Q: What does r2SCAN give for the diamond-cubic C Σ17 (223)/[1-10] symmetric tilt GB (remark: not checked against measurements; a lower structure may exist; may not be converged)?
A: The work of separation is 7.19 J/m².